[r2SCAN meta-GGA] hcp Hf(10-10) slab, 13.7-Å-thick slab (remark: doubtful: it includes the strain energy of another functional's geometry): surface energy = 2.11 J m⁻²